Calculated properties

| Compound | Space group | System | Theory | Result | experiment |
|---|---|---|---|---|---|
| Sc-Pt-Al compound Sc$_3$Pt$_4$Al$_7$ | C2/m, No. 12 | - | DFT-r2SCAN | magnetic moment 0.00 μB per atom | - |
| La3Mg3Ru2 | P4/mmm | (001) surface | DFT-r2SCAN | r2SCAN E$_{ads}$(H$_2$O, molecular) -0.73 eV | - |
| Fe-Rh compound Fe$_{11}$Rh$_5$ | P4/mmm, No. 123 | - | DFT-r2SCAN | mass density 9.14 g/cm³; E$_{compound}$ − E$_{competing}$ phases 4 meV/atom; cohesion energy 5.09 eV atom⁻¹; total DOS at the Fermi energy 0.35 per eV per atom | - |
| cerium rhodium boride CeRh$_4$B$_4$ | P4$_2$/nmc, No. 137 | - | DFT-r2SCAN | mass density 9.26 g/cm³; E$_{compound}$ − E$_{competing}$ phases 51 meV/atom; cohesion energy 6.21 eV atom⁻¹; total DOS at the Fermi energy 0.61 per eV per atom | - |
| scandium nickel germanide ScNi$_4$Ge$_2$ | P4$_2$/mnm, No. 136 | - | DFT-r2SCAN | G 60 GPa; modulus of elasticity in tension 162 GPa | - |
| scandium hafnium nitride Sc$_4$HfN$_4$ | I4/m, No. 87 | - | DFT (LDA) | mass density 6.26 g/cm³; E$_{compound}$ − E$_{competing}$ phases 33 meV/atom; total DOS at the Fermi energy 0.28 per eV per atom | - |
| mercury cadmium gallium selenide HgCd$_4$Ga$_2$Se$_8$ | P2, No. 3 | - | r²SCAN+rVV10 | bulk modulus 46 GPa | - |
| silver tantalum oxide AgTaO$_3$ | R$\bar{3}$c, No. 167 | - | DFT-r2SCAN | mass density 9.23 g/cm³; E$_{compound}$ − E$_{competing}$ phases -1 meV/atom; cohesion energy 6.10 eV atom⁻¹ | AgTaO3 (perovskite type): density = 9.244 g/cm³ (X-ray cell volume) |
| silver platinum sulfide AgPt$_5$S$_8$ | F$\bar{4}$3m, No. 216 | (211)-oriented surface | DFT-r2SCAN | surface energy 0.72 J m⁻² | - |
| yttrium nickel germanide YNi$_6$Ge$_4$ | P$\bar{6}$m2, No. 187 | (10$\bar{1}$1)-oriented surface, spin-restricted | DFT-r2SCAN | surface energy 1.55 J m⁻² | - |
| Y2Ni5B4 | C2/m | (110) surface, no spin | DFT-r2SCAN | surface energy 1.81 J m⁻² | - |
| Mg$_4$Fe$_3$SnP$_{16}$O$_{48}$ | P$\bar{1}$, No. 2 | - | r²SCAN+U | theoretical band gap including spin-orbit coupling 3.50 eV | - |